Computed values

Li3SbO4 (space group P2/c), ion: Li, by: vacancy, directions: 1 / a learned potential (on structures that it relaxed and DFT didn't) / MLIP migration energy for vacancy-mediated Li diffusion along the most favorable pathway: 0.37 eV
Li$_{14}$Si$_{3}$O$_{13}$ (space group #5), ion: Li, by: vacancy, directions: 1 / a learned potential (on structures that it relaxed and DFT didn't) / MLIP migration energy for vacancy-mediated Li diffusion along the most favorable pathway: 0.37 eV
Na4Li6Cr5F24 (space group I41/a), ion: Li, by: vacancy, directions: 1 / a learned potential (on structures that it relaxed and DFT didn't) / MLIP migration energy for vacancy-mediated Li diffusion along the most favorable pathway: 0.39 eV
lithium orthogermanate (Li$_{4}$GeO$_{4}$) (space group #63), ion: Li, by: vacancy, directions: 1 / a learned potential (on structures that it relaxed and DFT didn't) / MLIP migration energy for vacancy-mediated Li diffusion along the most favorable pathway: 0.45 eV
Li4SnS4 (space group C2/c), ion: Li, by: vacancy, directions: 1 / a learned potential (on structures that it relaxed and DFT didn't) / MLIP migration energy for vacancy-mediated Li diffusion along the most favorable pathway: 0.19 eV
monoclinic lithium manganese(III) oxide (space group #12), ion: Li, by: vacancy, directions: 1 / a learned potential (on structures that it relaxed and DFT didn't) / MLIP migration energy for vacancy-mediated Li diffusion along the most favorable pathway: 0.54 eV